{"formula": "Sn(NMe2)4 adsorbed on α-cristobalite SiO2(101) with 4.9 single silanols per nm²", "case": "coverage 0.61 per nm², intact", "xc": "RPBE-D3//r2SCAN+rVV10", "remark": "the same calculation in r2SCAN+rVV10 missed its lab check", "Ead (negative values indicate attraction to the surface) [eV]": -1.25}